Simulation summary

At the HSE06 level, TiNiLi4O6 (C2) shows a calculated min. direct gap of 3.42 eV and a calculated energy gap including spin-orbit interaction of 3.10 eV.
At the r²SCAN+rVV10 level, AuRb2Br (Cmcm) shows a calculated min. direct gap of 0.67 eV and a calculated energy gap including spin-orbit interaction of 0.69 eV.
According to HSE06, FeBa3SbO7 (I4mm) has a calculated min. direct gap of 2.90 eV and a calculated energy gap including spin-orbit interaction of 2.47 eV.
According to HSE06, CrBiCsCl6 (C2) has a calculated min. direct gap of 3.28 eV and a calculated energy gap including spin-orbit interaction of 3.05 eV.
According to r2SCAN, CdPdNpO6 (P-31c) has a calculated min. direct gap of 1.54 eV and a calculated energy gap including spin-orbit interaction of 1.37 eV.
According to r²SCAN+rVV10, C7H18N2 (Cmc21) has a calculated min. direct gap of 5.22 eV.
According to HSE06, MoO5P (P-1) has a calculated min. direct gap of 2.32 eV.
According to HSE06, CrPdO4 (C2/c) has a calculated min. direct gap of 2.51 eV and a calculated energy gap including spin-orbit interaction of 2.41 eV.
According to HSE06, Ti3MnS6 (R-3) has a calculated min. direct gap of 0.67 eV.
According to HSE06, Pu2PaK3Se6 (C2/m) has a calculated min. direct gap of 0.46 eV.
At the HSE06 level, NaBH4 (Pnma) shows a calculated min. direct gap of 7.85 eV and a calculated energy gap including spin-orbit interaction of 7.85 eV.
At the HSE06 level, TaSnF7 (P21/m) shows a calculated min. direct gap of 5.62 eV, a calculated energy gap including spin-orbit interaction of 5.45 eV and a calculated minimum direct band gap with spin-orbit coupling of 5.51 eV.